First-principles data

Compound  Symmetry  Case  Functional  Remark  Result
Hg₄Mg₂S₂Se₃Te  P1  -  HSE06  -  computed energy gap 0.98 eV
chalcopyrite As₂CdGe  -  Ag on the Ge site, 1 of 8 replaced  HSE06  doubtful: it includes the strain energy of another functional's geometry  energy of substitution 2.57 eV
HfMoO4  I41/amd  Cr substituting for Mo, 1 in 4  r²SCAN  -  total spin magnetic moment of the cell 8 Bohr magnetons; largest atomic spin magnetic moment 2.283 Bohr magnetons
ordered In₀.₃₇₅Ga₀.₁₂₅Al₀.₅N  Pm  neutral native In interstitial, 32-atom supercell, referenced to the pure elements  MS-PBEl  doubtful: it includes the strain energy of another functional's geometry  formation energy 7.98 eV